Calculated properties

Formula, Symmetry, Theory, Remark, Conduction-band effective mass [mₑ]
Cd2MgBeS2Se2, Pm, r2SCAN+D3(BJ), -, 0.21
Bi3SbO2S4, Cm, r²SCAN, -, 0.43
strontium magnesium oxide (SrMg7O8), P3m1, optB88-vdW, -, 0.33
ScBrI2, P21/m, PBEsol, -, 0.90
CdZnGeO4, Pmc21, r2SCAN+rVV10, -, 0.18
RbAlTe2, I4/mcm, r²SCAN, -, 0.38
lanthanum silver gold oxide (La2AgAuO6), Pm, PBEsol, doubtful, 3.01
CuInGa4Te8, P-42m, SG4, doubtful: the gap is so narrow that the bands may be inverted, 0.13
Sr3TiSn2O9, P-3m1, r2SCAN+D3(BJ)-ATM, -, 1.27
PbMg3SSe3, Pmm2, OFR2, -, 0.50
SnSi3GeO9, C2, HISS, doubtful, 1.47
Cs5AgO2Te, P4/mmm, PBEsol+U, -, 0.48
SrCd4Se2S3, Immm, r²SCAN, -, 0.36
Ba2Ga2TaNbO10, P-1, HLE16, -, 1.28
PbHg2ZnTe4, P3m1, v2-sregTM, -, 0.08
gallium orthovanadate (GaVO4), Cmcm, vdW-DF3-opt1, -, 2.61
RbN3, R-3m, mBJ, doubtful, 1.45
strontium platinum oxide (Sr2PtO4), Imma, MVS, -, 1.37
calcium gallium aluminum sulfide (CaGaAlS4), P4/nbm, r²SCAN, -, 0.39
Pb4ZnS3Se2, I4mm, optB88-vdW, -, 0.22
Li2TlAsO4, I-42m, PBEsol, -, 0.79
barium zinc oxide (Ba3ZnO4), Cmmm, PBEsol+U, -, 0.34
MgBe3C8, Immm, r2SCAN+rVV10, -, 0.35
Zn3CdSTe3, Cm, r²SCAN, -, 0.12